Simulation summary

the gas-phase reaction [GaMe2(OAc)]2 → 2 GaMe2(OAc) | a collision-limit estimate on r²SCAN-D4//PBE0-D3(BJ) (remark: not checked against measurements) | log10 of an upper bound on the high-pressure rate constant in s⁻¹ at 200 °C: 11.1 | log10 of an upper bound on the high-pressure rate constant in s⁻¹ at 300 °C: 12.5